crystal & system & theory & remark & modification-induced vacuum level shift, measured against the potential deep inside the slab [eV] \\
\hline
SrTiO$_3$(001) (tetragonal, TiO$_2$-terminated), bare before adsorption of 0.8 HF per nm² & 1.21 nm² cell & HSE06//r2SCAN+rVV10 & - & 0.43 \\
S-substituted amorphous Al$_2$O$_3$ (5.4 O/nm² replaced, initially bare surface) & 1.11 nm² cell & RPBE//r2SCAN+rVV10 & a rebuilt layer, which a real surface needn't reach; one patch of a glass that a learned potential made & 1.20 \\